| Compound | Case | Functional | Remark | Arrhenius activation energy of the reaction from the adsorbed state (250 °C) [eV] | Log10 of the rate constant of the reaction from the adsorbed state in s⁻¹ (250 °C) | Log10 of the reverse rate constant in s⁻¹ (250 °C) | Log10 of the reaction probability per collision (250 °C) |
|---|---|---|---|---|---|---|---|
| amorphous SiO2 with 4.1 OH per nm² | reaction O-H* + RuCp2 → O-Ru(C5H5)* + CpH (RuCp2 = bis(cyclopentadienyl)ruthenium) at a full inhibitor layer of bis(dimethylamino)dimethylsilane (bound by SiMe2(NMe2)2 + H* → SiC4H12N* + C2H7N; 2.1 per nm²), 1.45 nm² cell, gas at 10 Pa | transition-state theory on HSE06-D3(BJ)//r²SCAN+rVV10 | not checked against measurements; an unconfirmed saddle; one patch of a glass that a learned potential made; the slab has a lower form; with estimated vibrations | 2.62 | -13.7 | 7.2 | -23.6 |